Simulation summary

## MgScCo3Ni (space group R3m)
LDA results
remark: doubtful: it includes the strain energy of another functional's geometry
energy of mixing from MgScNi4 and MgScCo4 in the F-43m structure: 1.596 meV/atom